Computed values

Q: What does RPBE give for N grain boundary diffusion along the Σ9 (221)[11̄0] symmetric tilt boundary in fcc Rh (remark: the same calculation in r2SCAN missed its lab check)?
A: The nitrogen interstitial migration energy in the [11̄0] direction is 0.62 eV and the nitrogen interstitial migration energy in the [114̄] direction is 1.36 eV.

Task: estimate the RPBE result for grain-boundary diffusion of N along the (202̄1)[12̄10] symmetric tilt boundary of hcp Ru (remark: the same calculation in r2SCAN missed its lab check).
Answer: nitrogen interstitial migration energy in the [12̄10] direction 0.84 eV and nitrogen interstitial migration energy in the [101̄4̄] direction 2.01 eV

Q: What does RPBE give for N diffusion along the coincidence interface of Rh(111) with O-terminated α-quartz SiO2(0001) (matched at 13:4 surface cells, rotated by 13.9°, SiO2 strained by -1.5% and -1.5%) (remark: the same calculation in r2SCAN missed its lab check; an idealized interface; some host atoms leave their sites in the lowest form)?
A: The nitrogen interstitial migration energy in the [1̄01] direction is 0.93 eV and the nitrogen interstitial migration energy in the [12̄1] direction is 0.93 eV.